First-principles data

Task: estimate the HSE06 on r2SCAN geometries result for an O atom (bonded to 1 In and 2 Zn; 2.78 Å from the defect) at interstitial H (charge -1; as H on metal; nearest metals In at 1.8 Å, In at 1.9 Å, Zn at 2.2 Å, Zn at 2.9 Å and Zn at 3.2 Å) in amorphous In-Ga-Zn-O (In:Ga:Zn = 1:1:2) (remark: such values missed their lab check; a learned potential made the glass; usually not the lowest form at this charge; includes a lasting rearrangement of the glass; the sign means little, as η is near 1).
Answer: quadrupole coupling C_Q of ¹⁷O -3.40 MHz

Q: What does DFT (PBEsol) give for rock-salt YAs?
A: The lattice constant a is 5.748 Å.
When it is measured, a = 5.786 Å (NaCl type).

Q: What does r2SCAN-D4//ωB97X-D3(BJ) give for the gas-phase dissociative electron attachment e⁻ + RhCp(CO)(SMe2) → RhCp(SMe2)⁻ + CO (remark: not checked against measurements)?
A: The thermochemical threshold energy at 0 K is 1.89 eV.

Q: What does r2SCAN on r2SCAN+rVV10 geometries give for reacted F2 (split into 2 × F (on Si)) on Si(111) slab with every first-layer Si singly terminated by H (surface coverage 0.87 nm⁻²) (remark: other products may be lower)?
A: The shift of the vacuum level by the adsorbate (relative to the adsorbate-free surface) is 0.33 eV.

Task: estimate the PBE0-D3(BJ)//ωB97X-D3(BJ) result for the gas-phase abstraction Ir(MeCp)(chd) + OH → Ir(cyclo[C(CH2)CHCHCHCH])(chd) + H2O (chd: 1,3-cyclohexadiene) (remark: the same calculation in ωB97M-V missed its lab check on transition metals' reaction enthalpies).
Answer: reaction enthalpy at 298 K -106.4 kJ/mol

Task: estimate the PBEsol on r2SCAN+rVV10 geometries result for a free-standing (101) slab of tetragonal (P42/nmc) ZrO2 with 6 cation layers (indexed on a 3.6 × 3.6 × 5.2 Å cell, bare, doped with 1 Ti for Zr per 45 Å² cell, dopants in the second cation layer) (remark: not checked against measurements).
Answer: solution energy (taking up rutile TiO2 and giving off monoclinic ZrO2) 0.111 eV per Ti and change on doping in the vacuum-level step (face near the dopants minus far face) -0.01 eV

Task: estimate the RPBE//rev-vdW-DF2 result for Pt(CH2CHCH2)* + H* → Pt* + CH3CHCH2* on the Si-terminated PtSi(011) surface (lattice parameters b < a < c) (remark: the saddle is mainly another motion than the bond's breaking).
Answer: activation barrier from the separately adsorbed reactants 1.53 eV

Q: What does ωB97X-D3(BJ) give for gaseous MoCl4(NH2)⁻ (triplet, anion of: amidotetrachloromolybdenum)?
A: The largest Cl-Mo-N angle is 117 degrees.

Q: What does HSE06 on r2SCAN geometries give for an O atom (bonded to 1 In, 1 Ga and 1 Zn; 3.56 Å from the defect) at interstitial H (charge +1; as a hydroxyl; nearest metals In at 2.7 Å, In at 2.8 Å, Zn at 2.9 Å, In at 3.2 Å and In at 3.6 Å) in InGaZnO4 in a low-density amorphous state at 4.75 g/cm³ (remark: such values missed their lab check; a learned potential made the glass; includes a lasting rearrangement of the glass)?
A: The quadrupole coupling C_Q of ¹⁷O is 5.42 MHz.

Task: estimate the transition-state theory on optB88-vdW//r2SCAN+rVV10 (no better than guessing on published processes) result for the initial uptake of isopropoxodimethylaluminium after the inhibitor acetylacetone (enol) (100 Pa; a layer with a one-molecule gap in each cell wherever it stays) on bare W(110) versus amorphous SiO2 with 4.1 OH per nm² (precursor at 10 Pa) (remark: r2SCAN+rVV10 missed its lab check on sticking probabilities; first steps on ideal surfaces, not a film's selectivity; one patch of a glass that a learned potential made; the reference surface relaxed to a lower form; the slab has a lower form; this approach missed its lab check on selectivity; uptake on SiO2 may be too high; uptake on W(110) may be too high).
Answer: log10 of the uptake rate on W(110) over that on SiO2 (150 °C) 0.0, log10 of the uptake rate on W(110) over that on SiO2 (250 °C) 0.0 and log10 of the uptake rate on W(110) over that on SiO2 (350 °C) -0.2

Q: What does r2SCAN+rVV10//rev-vdW-DF2 give for TiSi (101) [Pnma] (outer planes as cut: Si/Si/TiSi/Ti at depths of 0.0/0.8/1.2/2.2 Å, axes: 6.5 × 3.6 × 5.0 Å) (remark: not checked against measurements)?
A: The work function is 5.10 eV.

Task: estimate the PBEsol ΔSCF on r2SCAN+rVV10 geometries result for a surface Mg atom (bonded to 5 O, and to F of the adsorbate; level with the adsorbate-free surface's top heavy atom; one of 2 alike) beside intact adsorbed CF2 on pristine MgO (100) facet (surface coverage 0.71 nm⁻²) (remark: its lab check passed, but had no case like this; at best metastable, as a reacted form is lower).
Answer: core-level Mg 2p3/2 binding-energy shift (relative to the substrate's own line) 1.05 eV